Simulation summary

| crystal | space group | functional | remark | enthalpy of mixing ΔH_mix from the R3m end members NbSe2 and NbS2 [meV/atom] |
|---|---|---|---|---|
| Nb4Se7S | R3m | rVV10 | doubtful: the cell and its end members may not have kept one structure | -2.752 |